Task: estimate the PET-OMat-S (machine-learned potential) result for Ti3Ga4 in Immm.
Answer: shear modulus (Hill average) 53.95 GPa, Young's modulus (Hill average) 139.1 GPa, Poisson's ratio (Hill average) 0.289, longitudinal speed of sound in a polycrystal 5.410 km/s, transverse speed of sound in a polycrystal 2.946 km/s and elastic Debye temperature 387.3 K

Task: estimate the PET-MAD-S 1.6 (machine-learned potential) result for Zr₃ZnIn₂ in No. 123.
Answer: shear modulus (Hill average) 32.03 GPa, Young's modulus (Hill average) 85.70 GPa, elastic constant C11 120.9 GPa, elastic constant C12 63.45 GPa, elastic constant C13 79.05 GPa and elastic constant C33 107.7 GPa

Task: estimate the GFN1-xTB (tight binding) result for Pb3CdSe4 in I4/mmm.
Answer: shear modulus (Hill average) 29.47 GPa, Young's modulus (Hill average) 78.59 GPa, elastic constant C11 200.0 GPa, elastic constant C12 -0.92 GPa, elastic constant C13 41.66 GPa and elastic constant C33 142.7 GPa

Q: What does PET-OMAD-S (machine-learned potential) give for Ca4SbS2Cl in I4/mmm?
A: The shear modulus (Hill average) is 28.35 GPa, the Young's modulus (Hill average) is 68.80 GPa, the elastic constant C11 is 102.0 GPa, the elastic constant C12 is 11.74 GPa, the elastic constant C13 is 11.19 GPa and the elastic constant C33 is 88.73 GPa.

Task: estimate the MACE-MPA-0 (machine-learned potential) result for Y₃CoAg₂ in No. 123.
Answer: shear modulus (Hill average) 30.85 GPa, Young's modulus (Hill average) 80.50 GPa, elastic constant C11 119.6 GPa, elastic constant C12 43.06 GPa, elastic constant C13 50.47 GPa and elastic constant C33 94.05 GPa

Task: estimate the SevenNet-l3i5 (machine-learned potential) result for MnCo₇ in No. 187.
Answer: shear modulus (Hill average) 80.96 GPa, Young's modulus (Hill average) 194.8 GPa, elastic constant C11 227.0 GPa, elastic constant C12 73.59 GPa, elastic constant C13 18.07 GPa and elastic constant C33 310.3 GPa

Q: What does MACE-MPA-0 (machine-learned potential) give for Y₃CuO₆ in No. 2?
A: The shear modulus (Hill average) is 55.72 GPa, the Young's modulus (Hill average) is 147.9 GPa, the Poisson's ratio (Hill average) is 0.327, the longitudinal speed of sound in a polycrystal is 6.399 km/s, the transverse speed of sound in a polycrystal is 3.243 km/s and the elastic Debye temperature is 456.1 K.

Q: What does r2SCAN give for Na₂ThF₆ in No. 71?
A: The shear modulus (Hill average) is 22.94 GPa, the Young's modulus (Hill average) is 59.58 GPa, the Poisson's ratio (Hill average) is 0.299, the longitudinal speed of sound in a polycrystal is 3.978 km/s and the transverse speed of sound in a polycrystal is 2.131 km/s.

Task: estimate the PET-MAD-S 1.6 (machine-learned potential) result for RaPbCl6 in R-3.
Answer: shear modulus (Hill average) 9.43 GPa, Young's modulus (Hill average) 24.34 GPa, elastic constant C11 24.95 GPa, elastic constant C12 9.17 GPa, elastic constant C13 16.90 GPa and elastic constant C33 59.83 GPa

Task: estimate the PET-OMat-S (machine-learned potential) result for Ti₃Te₄ in No. 148.
Answer: shear modulus (Hill average) 13.13 GPa, Young's modulus (Hill average) 34.21 GPa, elastic constant C11 48.13 GPa, elastic constant C12 17.07 GPa, elastic constant C13 21.84 GPa and elastic constant C33 42.77 GPa

Q: What does PET-OMat-S+D3(BJ) (machine-learned potential) give for ZrTi₂Pt₃Si₃ in No. 156?
A: The shear modulus (Hill average) is 71.38 GPa, the Young's modulus (Hill average) is 188.1 GPa, the elastic constant C11 is 278.6 GPa, the elastic constant C12 is 124.1 GPa, the elastic constant C13 is 115.8 GPa and the elastic constant C33 is 281.6 GPa.

Q: What does CHGNet 0.3.0 (machine-learned potential) give for Ni₃Fe in No. 139 (on the lattice of Ni3Al)?
A: The shear modulus (Hill average) is 38.71 GPa, the Young's modulus (Hill average) is 105.8 GPa, the elastic constant C11 is 157.8 GPa, the elastic constant C12 is 118.6 GPa, the elastic constant C13 is 119.9 GPa and the elastic constant C33 is 156.2 GPa.

Task: estimate the EAM (force field) result for CoCu₂Al₂ in No. 139.
Answer: shear modulus (Hill average) 33.18 GPa, Young's modulus (Hill average) 89.08 GPa, elastic constant C11 135.3 GPa, elastic constant C12 56.73 GPa, elastic constant C13 87.52 GPa and elastic constant C33 115.2 GPa

Task: estimate the PET-OMat-S (machine-learned potential) result for ZrAlFe₃Co in No. 160 (remark: not the ground state).
Answer: shear modulus (Hill average) 72.94 GPa, Young's modulus (Hill average) 178.7 GPa, elastic constant C11 198.3 GPa, elastic constant C12 38.99 GPa, elastic constant C13 66.90 GPa and elastic constant C33 242.9 GPa

Q: What does PBEsol give for LiSr₂RuO₆ in No. 87 (remark: doubtful)?
A: The shear modulus (Hill average) is 37.12 GPa, the Young's modulus (Hill average) is 98.79 GPa, the elastic constant C11 is 174.7 GPa, the elastic constant C12 is 51.74 GPa, the elastic constant C13 is 73.68 GPa and the elastic constant C33 is 130.2 GPa.

Q: What does MACE-MPA-0 (machine-learned potential) give for Pd₁₂AuSn₃ in No. 123?
A: The shear modulus (Hill average) is 50.16 GPa, the Young's modulus (Hill average) is 134.6 GPa, the elastic constant C11 is 188.2 GPa, the elastic constant C12 is 118.8 GPa, the elastic constant C13 is 120.7 GPa and the elastic constant C33 is 183.1 GPa.

Task: estimate the MACE-MPA-0 (machine-learned potential) result for Sc₃Sn in No. 221.
Answer: shear modulus (Hill average) 34.12 GPa, Young's modulus (Hill average) 86.49 GPa, elastic constant C11 92.40 GPa, elastic constant C12 46.85 GPa, elastic constant C44 44.73 GPa and Poisson's ratio (Hill average) 0.268

Task: estimate the rVV10 result for C18F12 in C2/c.
Answer: shear modulus (Hill average) 3.80 GPa, Young's modulus (Hill average) 10.30 GPa and Poisson's ratio (Hill average) 0.354

Q: What does MACE-MPA-0 (machine-learned potential) give for NbPt3 in I4/mmm?
A: The shear modulus (Hill average) is 114.7 GPa, the Young's modulus (Hill average) is 302.0 GPa, the elastic constant C11 is 383.3 GPa, the elastic constant C12 is 228.9 GPa, the elastic constant C13 is 213.6 GPa and the elastic constant C33 is 389.4 GPa.

Q: What does PET-OMAD-S (machine-learned potential) give for Cd₂Zn₅Te₇ in No. 160?
A: The shear modulus (Hill average) is 19.90 GPa, the Young's modulus (Hill average) is 52.11 GPa, the elastic constant C11 is 75.48 GPa, the elastic constant C12 is 30.99 GPa, the elastic constant C13 is 28.09 GPa and the elastic constant C33 is 84.65 GPa.

Task: estimate the PET-OMat-S (machine-learned potential) result for ZnHfO₃ in No. 148.
Answer: shear modulus (Hill average) 29.24 GPa, Young's modulus (Hill average) 82.47 GPa, elastic constant C11 284.4 GPa, elastic constant C12 153.5 GPa, elastic constant C13 83.78 GPa and elastic constant C33 205.8 GPa

Q: What does MACE-MPA-0 (machine-learned potential) give for Ba₂AlO₃Br in No. 129?
A: The shear modulus (Hill average) is 18.52 GPa, the Young's modulus (Hill average) is 45.18 GPa, the elastic constant C11 is 86.27 GPa, the elastic constant C12 is 52.18 GPa, the elastic constant C13 is 5.56 GPa and the elastic constant C33 is 21.17 GPa.

Task: estimate the SevenNet-0 (machine-learned potential) result for BaSrSn4 in P2/m.
Answer: shear modulus (Hill average) 6.95 GPa, Young's modulus (Hill average) 19.20 GPa, Poisson's ratio (Hill average) 0.381, longitudinal speed of sound in a polycrystal 2.549 km/s, transverse speed of sound in a polycrystal 1.120 km/s and elastic Debye temperature 115.1 K

Task: estimate the MACE-MPA-0 (machine-learned potential) result for ZnLa₂C₂ in No. 139.
Answer: shear modulus (Hill average) 39.56 GPa, Young's modulus (Hill average) 100.9 GPa, elastic constant C11 117.0 GPa, elastic constant C12 48.38 GPa, elastic constant C13 47.67 GPa and elastic constant C33 155.7 GPa